formula & symmetry & case & functional & computed energy gap [eV] & measured \\
\hline
Ti2N2Se & P-3m1 & - & r2SCAN+rVV10 & 0.00 & - \\
TiNb2Cr & P4/mmm & using the TiV2Cr cell parameters & DFT (PBEsol) & 0.00 & - \\
Sc3Ag2Zn & P4/mmm & using the Sc3Ni2Zn cell parameters & DFT (PBEsol) & 0.00 & - \\
CaIrRuGe2 & I-4m2 & using the CaCoRuGe2 cell parameters & r2SCAN meta-GGA & 0.00 & - \\
Cs3Au2Br & Immm & 2 GPa & HSE06 hybrid DFT & 2.95 & - \\
Hf2CN4 & P-3m1 & - & HSE06 hybrid DFT & 3.53 & - \\
Li3Co4Ni2Ge3 & Imm2 & - & HISS & 0.00 & - \\
RbC2N2Br & C2/m & (001) biaxial strain, ε∥ = -2.25%, ε⊥ = 0 & DSH & 9.39 & - \\
Ta4GaZnC2 & P-6m2 & - & WC & 0.00 & - \\
NaInS2 & P3m1 & - & r2SCAN0 & 3.79 & NaInS2 (R-3m): band gap 2.3 eV \\
TaRh & Pmma & - & HSE06 hybrid DFT & 0.00 & TaRh (phase not stated): band gap 0 eV (a metal, no gap) \\
MgZnO2 & Pmmn & +3% biaxial strain in the (100) plane, other dimensions held & r2SCAN meta-GGA & 2.78 & Mg0.5Zn0.5O (alloy): band gap 4.5 eV (film, metastable solid solution) \\
ordered Si0.5Ge0.5 & Imm2 & -1.6% equibiaxial strain in (001) & mBJ & 0.62 & Si0.5Ge0.5 (alloy, amorphous): optical gap 1.43 eV (film, hydrogenated a-Si,Ge:H, about 50 at.% Ge, magnetron sputtered, Tauc plot) \\
Si5Ge3 & P-43m & - & OFR2 & 0.62 & - \\
SrLa2S2F4 & I4/mmm & -1% equibiaxial strain in (001) & HISS+SOC & 2.99 & - \\
MoWTi2Si4 & Pmm2 & - & optB88-vdW & 0.00 & - \\